[r²SCAN] Sr2Pd3InAs4 in P-4m2: average interband ε₂ between 800 and 2500 nm = 24
[r²SCAN] Ca2Zn15Ga2 in R-3m: average interband ε₂ between 800 and 2500 nm = 64
[r²SCAN] PdPtZn in Pm: average interband ε₂ between 800 and 2500 nm = 39
[r²SCAN] HoPd2Ge in Pnma: average interband ε₂ between 800 and 2500 nm = 31
[r²SCAN] Fe2RhCu in Cmmm: average interband ε₂ between 800 and 2500 nm = 31
[r²SCAN] La4Pt3Cu in Pmm2: average interband ε₂ between 800 and 2500 nm = 22
[r²SCAN] NaSr2 in I4/mmm: average interband ε₂ between 800 and 2500 nm = 24
[r²SCAN] SrMnAgP in P4/nmm: average interband ε₂ between 800 and 2500 nm = 21
[r²SCAN] Chevrel-phase PbMo6Se8: average interband ε₂ between 800 and 2500 nm = 5.8
[r²SCAN] W2Si in I4/mcm: average interband ε₂ between 800 and 2500 nm = 32
[r²SCAN] SrPdGa2Ge in Imm2: average interband ε₂ between 800 and 2500 nm = 19
[r2SCAN+rVV10] Y8Sb3PTe4 in R-3m: average interband ε₂ between 800 and 2500 nm = 6.0